Simulation summary

tetragonal Y$_{2}$RuMg (P4/mmm, No. 123) by MACE-MPA-0 (machine-learned potential) => bulk modulus 41 GPa
orthorhombic Ag$_{2}$In (Cmcm, No. 63) by DFT (PBEsol) => electrical resistivity at 300 K 5.8 micro-ohm cm
orthorhombic Sc$_{2}$TiS$_{4}$ (Cmmm, No. 65) by MACE-MPA-0 (machine-learned potential) => isotropic shear modulus μ (Hill approximation) 50.30 GPa, Young's modulus E in the Hill approximation 123.2 GPa, Poisson's ratio (Voigt–Reuss–Hill average) 0.224, polycrystalline P-wave velocity 6.540 km s⁻¹, polycrystalline shear wave velocity 3.899 km s⁻¹, Θ$_{D}$ (elastic) 480.9 K
cubic Mg$_{2}$Ta$_{2}$O$_{7}$ (Fd$\bar{3}$m, No. 227) by DFT (PBEsol) => isotropic shear modulus μ (Hill approximation) 90.83 GPa, Young's modulus E in the Hill approximation 225.2 GPa, elastic constant C$_{11}$ 275.1 GPa, elastic constant C$_{12}$ 78.86 GPa, elastic constant C$_{44}$ 86.29 GPa
rhombohedral Sc$_{2}$Ru$_{3}$Pt (R$\bar{3}$m, No. 166) by WC (remark: doubtful: it includes the strain energy of another functional's geometry) => formation energy -0.53 eV/atom
LaPtP (P63/mmc) by HSE06 hybrid DFT => calculated bandgap energy 0.00 eV
AgAuIn2 (P-3m1), on the lattice of PdAuIn2 by OFR2 => DOS near E$_{F}$ (about ±0.2 eV) 0.394 states/eV per atom, mean Fermi velocity ⟨v$_{F}$⟩ 10.71 10⁵ m/s
tetragonal TaHfW$_{3}$ (I4mm, No. 107) by DFT (PBEsol) (remark: doubtful) => free-carrier plasma energy in the c direction 5.286 eV
orthorhombic CuPS (Pmn2$_{1}$, No. 31) by r2SCAN-L => formation energy -0.14 eV/atom
Mn2NiPt9 (P-3m1) by HSE06 hybrid DFT => total magnetic moment per atom 1.03 Bohr magnetons per atom
Sr3PdAs4 (Immm) by DFT (PBEsol) => cell volume per atom 26.4 Å³/atom
tetragonal ZrMn$_{2}$ (I4/mmm, No. 139), cell parameters taken from VMn$_{2}$ by DFT (PBEsol) (remark: without LO-TO splitting) => highest optical phonon frequency at Γ 344 cm^-1